compound; space group; case; measured; theory; remark; formation energy [eV/atom]
Ir2Rh4Al3Cd3; Pmmm; -; -; GGA-PBEsol; -; -0.5
Mo4Se6TeS; P1; -; -; HSE06+D3(BJ); -; -0.6
Cs2HfO3; Cmcm; -; -; HSE06 hybrid DFT; doubtful: it includes the strain energy of another functional's geometry; -2.6
Cs2SeCl2Br4; I4/mmm; -; -; WC; doubtful: it includes the strain energy of another functional's geometry; -1.2
Fe2PtPd3Rh2; Pmmm; -; -; PET-OMat-S (machine-learned potential); -; -0.1
Ga5NPAs3; P1; P1 order with 45% unlike pairs; -; HSE06 hybrid DFT; -; -0.4
CdZn6Se7; R3m; -; -; optB88-vdW; doubtful: it includes the strain energy of another functional's geometry; -0.7
SrCoAl2; P21/m; -; -; r²SCAN+rVV10; doubtful: it includes the strain energy of another functional's geometry; -0.2
GdC2; C2/m; -; GdC2 (I4/mmm): formation enthalpy -25 kcal/mol, or -0.361 eV/atom (298 K); PET-OMat-S (machine-learned potential); -; -0.3
C6Br6; P21/c; -; -; r²SCAN+D3(BJ)-ATM; -; 0.0
CdGa4As4Se; R3m; -; -; GGA-PBEsol; -; -0.3
RuSi; Fm-3m; -; RuSi (phase not stated): formation enthalpy -84.098 kJ/mol; r2SCAN meta-GGA; -; 0.1
RhCo3Ag2; Amm2; -; -; HSE06 hybrid DFT; -; 0.1
Sn4Cd4Te3Se5; Cmm2; -; -; DFT-LDA; doubtful: it includes the strain energy of another functional's geometry; -0.3
Rh3Cu7; Cm; -; -; r2SCAN meta-GGA; doubtful: it includes the strain energy of another functional's geometry; 0.0
Co4NiAl3; P4mm; -; -; AM05; doubtful: it includes the strain energy of another functional's geometry; -0.3